| Crystal | Symmetry | Case | Functional | Remark | Substitution energy [eV] |
|---|---|---|---|---|---|
| MgCu2SiSe4 | Pmn21 | S substituting for Se (site 1 of 3), 1 in 16 | SG4 | - | -0.36 |
| LaIr2SnSb | Cmme | Ga substituting for Sn, 1 in 6 | r2SCAN+SOC | doubtful: it includes the strain energy of another functional's geometry | -0.18 |